1. bare Mo(110), surface Mo atom (bonded to 10 Mo, and to W and Cl of the adsorbate; 0.1 Å above the adsorbate-free surface's top heavy atom; one of 2 alike) beside reacted WOCl4 (split into Cl3OW (on Mo) and Cl (on Mo)), coverage 0.89 per nm²: RPBE ΔSCF on r²SCAN+rVV10 geometries (remark: its lab check passed, but had no case like this; other products may be lower) Mo 3d5/2 core-level binding energy relative to E_F (calibrated against one experimental peak) 227.63 eV, ΔE_B(Mo 3d5/2) relative to the substrate line -0.27 eV
2. amorphous Ga-Zn oxide (Ga:Zn = 2:1), O atom (bonded to 2 Ga and 1 Zn at 1.84 to 1.85 Å), defect-free, quenched sample 8: r²SCAN with semicore states (remark: such values missed their lab check; a learned potential made the glass) C_Q(¹⁷O) 5.18 MHz
3. alpha-quartz SiO2 (P3221), Zr on Si's site next to interstitial O, net spin 0 μB at charge 0 and 1 μB at charge -1: HSE06 hybrid DFT (remark: a lower electronic state was found; such barriers missed their lab check, and real ones can be far lower) classical hole trapping barrier from configuration-coordinate potential energy curves, defect charge -1 before capture 0.24 eV
4. ordered Mg0.75Cd0.25Te (P-43m), interstitial boron, atomically ordered alloy: r²SCAN+rVV10 with HSE06 band edges (remark: a lower state may be missing; spin-orbit coupling matters here, and is left out; the host's gap may be too narrow) (+/0) level relative to the valence band maximum 1.66 eV, (+/0) level's depth below the conduction band minimum 1.09 eV, (0/-) level relative to the valence band maximum 2.21 eV, (0/-) level's depth below the conduction band minimum 0.54 eV